DFT results

the ring-opening step cyclo[CCCH(O)CHCHCH]* -> CHCHCHCCCHO* on the Ru(10-11) surface was studied in r2SCAN+rVV10//rev-vdW-DF2 (remark: not checked against measurements), where its energy of reaction with all species adsorbed separately equals -0.77 eV.
the elementary step NHNH* + * → NHN* + H* on Mo(110) was studied in RPBE//rev-vdW-DF2 (remark: not checked against measurements), where its energy of reaction with all species adsorbed separately equals -0.47 eV.